Crystal  Symmetry  System  Method  Remark  Quadrupole coupling eQVzz/h of ²⁷Al [MHz]  Net spin on the atom (in its Voronoi cell) [electrons]
α-Al<sub>2</sub>O<sub>3</sub>  -  Al vacancy, charge 0, spin 3/2, about C3 symmetry, nucleus: Al with 6 O at 1.82 to 1.98 Å, 1.93 Å from the atom with the most spin, mean of 3 alike  r2SCAN on HSE06 geometries  the ground state is unsure  3.06  -0.005
wurtzite AlN  P6<sub>3</sub>mc  substitutional P on the Al site, charge -1, spin 1/2, about Cs symmetry, nucleus: Al with 4 N at 1.87 to 1.94 Å, 3.09 Å from the atom with the most spin, mean of 2 alike  DD-PBE0 on HSE06 geometries  this charge is never the stable one  3.89  0.005